Q: What does optB88-vdW give for CuPt3Ge6 in R-3m?
A: The density of states within about 0.2 eV of the Fermi level is 0.341 states/eV per atom.

Q: What does r²SCAN+D3(BJ) give for GeH3Cl (germyl chloride) in Cmc21 (under biaxial strain of +2% in the (001) plane, other dimensions fixed)?
A: The energy relative to the unstrained cell is 0.616 meV/atom and the mean in-plane stress, positive in tension is 0.293 GPa.